Simulation summary

## low-density a-InGaZnO4 (ρ = 4.75 g/cm³), Zn atom (bonded to 2 O; to 3 O without the defect; 1.61 Å from the defect) at an O vacancy (charge 0; the missing O was bonded to 2 In and 1 Zn; nearest metals Zn at 1.6 Å, In at 1.9 Å, In at 2.5 Å, Ga at 3.0 Å and Ga at 3.5 Å)
r2SCAN results
remark: such values missed their lab check; a learned potential made the glass
⁶⁷Zn NQCC (C_Q): 45.1 MHz
quadrupole asymmetry parameter η: 0.43

## SiHF3 on the Si-terminated (021) facet of TiSi2 in the C49 structure (axis convention a < c < b)
detailed balance with unit sticking on rev-vdW-DF2 results
remark: this method missed its lab check on binding energies
log10 of the rate constant for desorption in s⁻¹ at 200 °C: 13.4
log10 of the rate constant for desorption in s⁻¹ at 300 °C: 13.6
log10 of the rate constant for desorption in s⁻¹ at 400 °C: 13.7

## Si36O75H6 model of amorphous SiO2 with a 1:6 OH-to-Si ratio, reaction Si-O + HCl → Si-Cl + H-O of one molecule with one Si-O bond, at one 1.6 Å bond picked as typical, with the attacked Si bonded to 4 O, and the leaving O to 2 Si at an angle of 150° to the bond
rev-vdW-DF2 on r2SCAN+rVV10 geometries results
remark: the same calculation in r2SCAN+rVV10 missed its lab check on reaction energies; the glass is a bond-switching model
energy change on reaction, starting from the free gas and the gas-free glass (negative when favoured): 0.46 eV

## a-Al2O3 with a surface OH coverage of 7.2 per nm², reaction SiMe2(C2H4CF3)(NMe2) → SiMe2(C2H4CF3)* + NMe2* (SiMe2(C2H4CF3)(NMe2) = (dimethylamino)dimethyl(3,3,3-trifluoropropyl)silane), 1.11 nm² cell
HSE06-D3(BJ)//r2SCAN+rVV10 results
remark: r2SCAN+rVV10 missed its lab check on barriers; crowded by its periodic images; one patch of a glass that a learned potential made; other bonds change too; the slab has a lower form
ΔE‡ (from the adsorbed state): 1.46 eV
ΔETS (vs. separated reactants): 0.12 eV

## reaction Ru(cymene)(chd)* → Ru(cyclo[C(C(CH3)2)CHCHC(CH3)CHCH])(chd)* + H* on Ru(0001) precovered with 5.0 H per nm², 1.59 nm² cell, chd: 1,3-cyclohexadiene, cymene: p-cymene
rev-vdW-DF2 results
remark: this method missed its lab check on clean surfaces' barriers; the search may have missed a lower arrangement of the layer; any barrier to entering the layer is left out
saddle-point energy with respect to the gaseous reactant: -1.43 eV

## a-SiO2 with a surface OH coverage of 4.1 per nm², Si3H8 adsorbed, 1.45 nm² cell
r2SCAN+rVV10 results
remark: not checked against measurements; one patch of a glass that a learned potential made; the slab has a lower form
non-dissociative adsorption energy (negative if bound): -0.65 eV

## m-HfO2(010) with TiN(001) top and bottom electrodes, Hf atom (bonded to 5 O at 1.96 to 2.29 Å, 1 H at 2.07 Å and 1 N at 2.29 Å; bonded to the added H; 2.5 Å into the monoclinic HfO2(010) from the electrode's outer plane) at interstitial H (1.7 Å into the monoclinic HfO2(010) from the electrode's outer plane) in a stack
PBEsol ΔSCF on r2SCAN geometries results
remark: atoms' shifts narrowly missed their lab check; one small model of the interface; the stack has a lower, rebuilt form; includes a wider rearrangement of the stack; atoms move off their sites; a final state screened by an electron from the metal, up to 1 eV under the poorly screened one; the oxide's binding energies are probably too high
shift in Hf 4f core-electron binding energy (CEBE) on going from HfF4 gas (vacuum-level zero) to the solid (Fermi-level zero): -8.43 eV

## GeAsSe in Pnna, hydrogen in an interstitial position
DD-RSH-CAM results
remark: a lower state may be missing; this method missed its lab check
(+1/−1) transition level above the valence band: 1.80 eV
(+1/−1) transition level below the conduction band: 0.68 eV

## isolated neutral Si–Tc diatomic system, lowest electronic state found, relative to the separate atoms
scalar-relativistic LDA results
remark: not checked against measurements
interaction energy at a separation of 0.5 Å: 1133.5 eV
interaction energy at a separation of 0.6 Å: 642.3 eV
interaction energy at a separation of 0.7 Å: 392.0 eV
interaction energy at a separation of 0.8 Å: 247.3 eV
interaction energy at a separation of 0.9 Å: 156.0 eV
interaction energy at a separation of 1 Å: 96.75 eV

## reaction MoOCl4(g) + CO(g) → Mo(s) + CO2(g) + 2 Cl2(g)
ωB97M-V with measured sublimation enthalpies results
remark: this method missed its lab check
ΔrH(298 K): 2.19 eV

## TiO2 (rutile phase, 8-f.u. supercell, 1 Ti replaced with Zr), stress-free, space group C2/m
PBEsol results
remark: not checked against measurements
wavenumber of the lowest-lying optic mode at the Brillouin-zone centre (24-atom cell, no LO–TO splitting): 30 cm⁻¹
maximum zone-center optical frequency ω_max for the 24-atom cell excluding LO-TO splitting: 800 cm⁻¹

## monoclinic HfO2, magnesium-silicon pair (Mg_Hf–Si_Hf), charge -2, C1 symmetry, local vibrational mode: the highest of 2, mainly a stretch of O-Si
PBEsol at r2SCAN's lattice results
remark: its lab check passed, but had no case like this
harmonic vibrational frequency: 880 cm⁻¹

## amorphous 5:1:6 indium-gallium-zinc oxide, In atom (bonded to 5 O; 3.22 Å from the defect) at interstitial H (charge -1; as a hydroxyl; nearest metals Zn at 2.5 Å, In at 2.6 Å, In at 2.6 Å, Ga at 2.7 Å and Zn at 2.9 Å)
HSE06 on r2SCAN geometries results
remark: such values missed their lab check, which had only other elements; a learned potential made the glass; it may ionize in a larger cell; metals trap two of the electrons, and in HSE06 such forms are almost never as stable as charge +1
nuclear quadrupole interaction constant C_Q(¹¹⁵In): 234 MHz

## rutile TiO2 in P4_2/mnm, silver in an interstitial position
r2SCAN with HSE06 band edges results
remark: a lower state may be missing; less sure for a partly filled d or f shell; a charge may not be stable; the host's gap is unsure; the guest may have taken a host atom's site
(+3/+2) triple donor level above the valence band: 1.46 eV
(+3/+2) triple donor level below the conduction band: 1.91 eV
(+2/+1) double donor level above the valence band: 1.48 eV
(+2/+1) double donor level below the conduction band: 1.90 eV

## gaseous Mo(CO)(PMe3)⁻, doublet, anion of: carbonyl(trimethylphosphine)molybdenum
ωB97X-D3(BJ) results
remark: a ground state's spin is unsure
ZPE: 3.343 eV

## F/Si(100)-(2×1) (1 ML, one F per dimer atom), C atom (bonded to H and 2 C; one of 3 alike) of intact adsorbed pyridine, coverage 0.85 per nm²
r2SCAN ΔSCF on r2SCAN+rVV10 geometries results
remark: not checked against measurements; at best metastable, as a reacted form is lower; less sure, as electrons probably drifted into a level that the hole pulls down
core-level C 1s binding-energy shift (relative to C bonded to H and 2 C in gaseous pyridine, 1.39 and 1.39 Å from its heavy neighbours): 1.00 eV
final-state (screening) part of the C 1s shift (relative to C bonded to H and 2 C in gaseous pyridine, 1.39 and 1.39 Å from its heavy neighbours): -1.63 eV